{"compound": "ScHf2Ru3", "space_group": "P4/mmm", "method": "r2SCAN", "states at Fermi level with spin-orbit coupling [per eV per atom]": 0.31, "cohesive energy with spin-orbit coupling [eV/atom]": 6.54}
{"compound": "TaCo2B4", "space_group": "Immm", "method": "r2SCAN", "states at Fermi level with spin-orbit coupling [per eV per atom]": 0.25, "cohesive energy with spin-orbit coupling [eV/atom]": 6.41}
{"compound": "Cr2GeVTe6", "space_group": "R3", "method": "r2SCAN+rVV10", "states at Fermi level with spin-orbit coupling [per eV per atom]": 0.39}
{"compound": "Eu2CrSnO6", "space_group": "Fm-3m", "method": "r2SCAN+U", "states at Fermi level with spin-orbit coupling [per eV per atom]": 0.93}
{"compound": "MgZrPt6", "space_group": "P4/mmm", "method": "r2SCAN", "states at Fermi level with spin-orbit coupling [per eV per atom]": 0.70, "cohesive energy with spin-orbit coupling [eV/atom]": 5.65}
{"compound": "WMo4", "space_group": "I4/m", "method": "r2SCAN", "states at Fermi level with spin-orbit coupling [per eV per atom]": 0.51}
{"compound": "CsReBr6", "space_group": "C2/c", "method": "r2SCAN+rVV10", "states at Fermi level with spin-orbit coupling [per eV per atom]": 0.48}
{"compound": "SrMg11Au", "space_group": "C2/m", "method": "r2SCAN", "states at Fermi level with spin-orbit coupling [per eV per atom]": 0.48}